Task: estimate the hybrid DFT (HSE06) result for FeB-type titanium monosilicide [No. 62] (+2.25% shear strain between [100] and [010]).
Answer: calculated band gap 0.00 eV
When unstrained TiSi (Pnma) is measured, the band gap is 0 eV (metallic, no gap).

Q: What does hybrid DFT (HSE06) give for YLaIrZn [F-43m] (remark: without LO-TO splitting)?
A: The highest zone-center phonon is 152 cm-1.

Task: estimate the DFT (PBEsol) result for Ti₅TaAl₂C₄ [No. 156] (remark: without LO-TO splitting).
Answer: highest zone-center phonon 678 cm-1

Task: estimate the r2SCAN+D3(BJ) result for ordered Ta₀.₂₅Nb₀.₇₅Se₂ [No. 160].
Answer: density of states within about 0.4 eV of the Fermi level 0.637 states/eV per atom and highest zone-centre vibration of the computed cell 277.3 cm⁻¹